Computed values

At the a learned potential level, Cu$_2$Cr$_2$O$_7$Cl$_2$ in C2, No. 5 shows an energy difference E$_{alt}$ − E$_{crystal}$ for the most stable alternative structure found by a search (both relaxed solely with a machine-learning potential) of -11 meV/atom.